Simulation summary

Formula	Space group	Case	Theory	Result
PbSnSTe	R3m	-	PET-MAD-S 1.6 (machine-learned potential)	formation energy -0.45 eV per atom
ZrNbO4	P-4m2	neutral Zr-on-Nb antisite, 24-atom cell	r2SCAN meta-GGA	average outward breathing displacement of the defect's nearest neighbours 0.027 Å; maximum displacement of a host atom from its unrelaxed position 0.278 Å
WMoSi4	C2/m	(100) surface, 15.6 Å film	DFT (PBE)	DOS within ~0.2 eV of EF 0.278 states/eV per atom
CdMg₂ZnSe₂Te₂	Cmm2	-	PET-OMAD-S+D3(BJ) (machine-learned potential)	bulk modulus B0 48 GPa